Ni migration by the vacancy mechanism in Ti2N in P42/mnm (on Ti's site, paired with a vacancy of Ti) was studied in optB86b-vdW on r2SCAN geometries (remark: not checked against measurements; activation energies built on it missed their lab check), where its Em (3D) equals 2.25 eV and its highest transition-state energy among the impurity hops, referenced to the ground-state impurity–vacancy complex equals 1.34 eV.
Within GGA-PBEsol, V_CoV_Si in CoSi in P2₁3 (remark: the same calculation in r2SCAN missed its lab check on diffusion in compounds; a lower path may exist) is found to have a migration energy ΔEm of 1.42 eV and an activation energy for diffusion (formation + migration), stoichiometric crystal at 300 °C of 4.39 eV.